First-principles data

elemental silicon (Si), substitutional zinc (Zn_Si), charge 0, spin 1, about C3v symmetry, nucleus: Si with 4 Si at 2.35 to 2.36 Å, 6.01 Å from the atom with the most spin, mean of 3 alike; r2SCAN on HSE06 geometries (remark: the ground state is unsure; sensitive to the k-mesh); site spin magnetisation (Voronoi-cell integration): 0.022 electrons